Simulation summary

When Y2C2HCl (space group C2/m, No. 12) is calculated with r²SCAN+rVV10, the mean atomic volume is 16.3 Å^3/atom.